Crystal; Symmetry; System; Method; Remark; Result; measured
NaLiS2; P63/mmc; biaxially strained by +3% in the (0001) plane, cell otherwise fixed; RPBE; -; "E_strained − E_unstrained 7.269 meV atom⁻¹; avg. in-plane stress (+ = tension) 1.877 GPa"; -
CuAlTi2O6; R3; (0001) plane strained biaxially by +1.2%; DFT-PBEsol; doubtful; "direction-averaged optical dielectric constant 9.078; directionally averaged long-wavelength refractive index 3.013"; -
chalcopyrite AgInSe2; I-42d; +2% biaxial strain in the (001) plane; DFT-PBEsol; -; "E_strained − E_unstrained 2.741 meV atom⁻¹; avg. in-plane stress (+ = tension) 0.797 GPa"; -
InGa3AlSb5; R3m; (0001) plane strained biaxially by -1%; DFT-PBE; -; (0001) out-of-plane strain 0.502 %; -
Ni2InAl3; Fmm2; -; MACE-MPA-0 (machine-learned potential); -; "G_VRH 46.66 GPa; modulus of elasticity (Hill average) 120.5 GPa"; -
NaFeZn3F9; P-6c2; -; PBE+U; -; theoretical Eg sampled on the k-grid (possibly larger than the full-zone gap, set to 0 when less than 0.1 eV) 1.61 eV; -
hexagonal diamond Si; -; -; GW (G0W0 from PBEsol); -; theoretical smallest direct gap 1.618 eV; Si (phase not stated): smallest direct gap 3.4 eV (4.2 K, at Γ point)
NbSbCl; P3m1; -; PBE+D3(BJ); -; "density of states within about 0.2 eV of the Fermi energy 0.531 states/eV per atom; mean Fermi speed 4.227 10⁵ m/s"; -
C54-TiSi2; -; (001) plane strained biaxially by +2.4%; MACE-MPA-0 (machine-learned potential); -; "E_strained − E_unstrained 13.38 meV atom⁻¹; avg. in-plane stress (+ = tension) 6.348 GPa"; -
Mg6HgSn; P4/mmm; -; DFT (LDA); -; density of states within about 0.2 eV of the Fermi energy 0.421 states/eV per atom; -
monoclinic ZnWO4; -; (001) plane strained biaxially by +0.5%; HSE06@PBE; -; theoretical smallest direct gap 4.700 eV; -
SnCuO2; -; ultrathin sheet; DFT (LDA); doubtful; electron work function 5.21 eV; -
B13N2; R-3m; under 4 GPa; r²SCAN+rVV10; -; density of states within about 0.4 eV of the Fermi energy 0.177 states/eV per atom; -
Sr2HfTiO6; Amm2; +1.5% biaxial strain in the (001) plane, other dimensions held; DFT-r2SCAN; doubtful; "hole effective mass (harmonic mean over directions) 1.384 m_e; E_strained − E_unstrained 6.789 meV atom⁻¹"; -
Cu2CdO4; I41/amd; -; DFT (LDA); -; hole effective mass (harmonic mean over directions) 1.611 m_e; -
Ru3Si2; P-6m2; -; PET-OMat-S (machine-learned potential); without LO-TO splitting; top zone-centre optical mode 420 cm^-1; -
NaIO2H2; Cmcm; -; DFT-PBEsol; doubtful; electron effective mass m* 0.69 m_e; -
MgCdS2; R-3m; biaxially strained by +1.5% in the (0001) plane, cell otherwise fixed; DFT-PBE; -; total (electronic + ionic) dielectric constant 30.6; -
TaW6; I4/mmm; (001) plane strained biaxially by +0.75%; GFN1-xTB (tight binding); -; mean atomic volume 16.9 Å³/atom; -
TiGeO4; P-4m2; -; MS2; -; mean atomic volume 9.8 Å³/atom; -
Li2PbWO6; P4/m; on the lattice of Li2GeWO6; DFT-r2SCAN; -; electron effective mass m* 0.31 m_e; -
Ti2TaCu3; P3m1; -; DFT-PBEsol; -; E_form 0.16 eV per atom; -
HfMoS3; P21/m; -; MACE-MPA-0 (machine-learned potential); -; "G_VRH 51.57 GPa; modulus of elasticity (Hill average) 129.3 GPa; Poisson's ratio (Hill) 0.254; polycrystalline P-wave velocity 4.798 km s⁻¹; polycrystalline shear wave velocity 2.756 km s⁻¹; Debye characteristic temperature from elastic data 346.9 K"; -
HfZr5N6; Pmmm; +5.4% [010]/[100] shear strain; DFT-PBEsol; -; theoretical electronic band gap 0.00 eV; -
Ga3AlN4; R-3m; -; rVV10; -; electron effective mass m* 0.25 m_e; -
Ni3Pt; R-3m; -; MACE-MPA-0 (machine-learned potential); -; E_form 0.03 eV per atom; -
ZnCdO2; P4/mmm; -; rev-vdW-DF2+U; -; theoretical electronic band gap 0.00 eV; -
Zr2GeSiO8; I-4; -; HSE06@PBE; -; theoretical smallest direct gap 6.381 eV; -
MgZnSeTe; Pmm2; (001) plane strained biaxially by +1.5%; DFT-r2SCAN; without LO-TO splitting; top zone-centre optical mode 279 cm^-1; -
In3AlB2N6; P31m; -; PBE0; -; theoretical smallest direct gap 2.788 eV; -
TiReS3Te; P3m1; -; DFT-PBE; -; density of states within about 0.2 eV of the Fermi energy 0.822 states/eV per atom; -
BeZn3S4; P3m1; -; DFT (LDA); -; electron effective mass m* 0.20 m_e; -